Calculated properties

BeAl2C2 [I-42d], (112) surface by DFT (PBEsol) (remark: may be polar) -> surface energy γ 2.30 J/m2
orthorhombic ClMgNaS [Pnma, orthorhombic], (201) slab by r2SCAN meta-GGA (remark: perhaps lowered by a distortion) -> surface energy γ 0.41 J/m2
HfZr2Ni2 [C2/m], (20-3) surface, no spin by r2SCAN meta-GGA -> surface energy γ 1.93 J/m2
β-Cu2V2O7 [C2/c], (001) surface by r2SCAN+U+rVV10 -> surface energy γ 0.81 J/m2
tetragonal Al<sub>2</sub>MgN<sub>4</sub>Sn [I-4, tetragonal], (123) slab by r2SCAN meta-GGA (remark: may be polar) -> surface energy γ 2.54 J/m2
cubic AuCu<sub>4</sub>Sc [F-43m, cubic], (211) slab by r2SCAN meta-GGA -> surface energy γ 1.70 J/m2
orthorhombic Pt<sub>2</sub>Ta [Pnma, orthorhombic], (102) slab by r2SCAN meta-GGA -> surface energy γ 2.38 J/m2
chalcopyrite BeP<sub>2</sub>Sn, (100) slab by r2SCAN meta-GGA -> surface energy γ 0.99 J/m2
hexagonal Al<sub>6</sub>Be<sub>3</sub>Co<sub>2</sub>Th [P6/mmm, hexagonal], (21-31) slab, spin-unpolarized by r2SCAN meta-GGA -> surface energy γ 1.76 J/m2
tetragonal AlBaGaIr<sub>2</sub> [P4/nmm, tetragonal], (001) slab by r2SCAN+rVV10 -> surface energy γ 0.26 J/m2
monoclinic Ir<sub>4</sub>Ni<sub>8</sub>O<sub>32</sub>PdPt<sub>3</sub> [P2, monoclinic], (010) slab by r2SCAN meta-GGA -> surface energy γ 1.40 J/m2
CoIr2 [Immm], (015) surface by r2SCAN meta-GGA -> surface energy γ 2.47 J/m2
TiBe8Ge7P16 [P-4], (102) surface by r2SCAN meta-GGA (remark: may be polar) -> surface energy γ 1.21 J/m2
monoclinic Te<sub>10</sub>V<sub>7</sub> [C2/m, monoclinic], (20-1) slab by r2SCAN+rVV10 -> surface energy γ 0.40 J/m2
hexagonal BIn<sub>2</sub>O<sub>12</sub>P<sub>3</sub> [P6<sub>3</sub>/m, hexagonal], (0001) slab by r2SCAN meta-GGA -> surface energy γ 0.83 J/m2
monoclinic As<sub>3</sub>B<sub>14</sub>P<sub>11</sub> [C2, monoclinic], (31-1) slab by r2SCAN+rVV10 (remark: may be polar) -> surface energy γ 2.49 J/m2
B2 LaTl, (321) slab by r2SCAN+rVV10 -> surface energy γ 0.95 J/m2
Be4Zn2As2Te3 [I-4m2], (116) surface by r2SCAN meta-GGA -> surface energy γ 0.53 J/m2
monoclinic CuGeO<sub>3</sub> [C2/m, monoclinic], (100) slab, different surface termination by r2SCAN+U+rVV10 -> surface energy γ 0.35 J/m2
LiV6Cu7 [C2/m], (001) surface by r2SCAN meta-GGA -> surface energy γ 1.37 J/m2
orthorhombic Cl<sub>2</sub>GeS [Pna2<sub>1</sub>, orthorhombic], (100) slab by r2SCAN meta-GGA -> surface energy γ 0.01 J/m2
monoclinic CFe<sub>12</sub>N<sub>2</sub> [C2/c, monoclinic], (001) slab by r2SCAN meta-GGA -> surface energy γ 2.13 J/m2
Ti4Os5Ge [P21/m], (101) surface by r2SCAN meta-GGA -> surface energy γ 3.26 J/m2
orthorhombic Os<sub>2</sub>Re<sub>2</sub>YZr [Cmc2<sub>1</sub>, orthorhombic], (113) slab by r2SCAN meta-GGA -> surface energy γ 2.60 J/m2